Calculated properties

Task: estimate the WC result for hexagonal CdTe [P6$_3$mc] ((0001)-plane biaxial strain: +1.6%, cell clamped out of plane).
Answer: softest optical mode frequency at q = 0 (negative if unstable) 25.38 1/cm